First-principles data

Crystal & Case & Functional & Product bond length r(Ga–O) for the newly formed bond [Å] \\
\hline
OH-terminated α-cristobalite SiO$_2$(101) with 4.9 OH nm⁻² as single silanols & reaction Si-O-H* + GaMe3 → Si-O-GaMe2* + CH4 (next cycle's ligand exchange; following O-H* + SiCl4 → O-SiCl3* + HCl and then O-SiCl3* + H2O → O-SiCl2(OH)* + HCl and then O-SiCl2(OH)* + H2O → O-SiCl(OH)2* + HCl and then O-SiCl(OH)2* + H2O → O-Si(OH)3* + HCl; the grafted Si is bonded to one O of the surface), computational cell spanning 1.63 nm^2 & r2SCAN+rVV10 & 1.84 \\